According to MACE-MPA-0 (machine-learned potential), the lithium palladium antimonide LiPd2Sb in Fm-3m has a bulk elastic modulus of 96 GPa.

According to r2SCAN, the hafnium tantalum niobium carbide HfTa2NbC3 in R3m has an atomic volume of 12.8 Å^3/atom.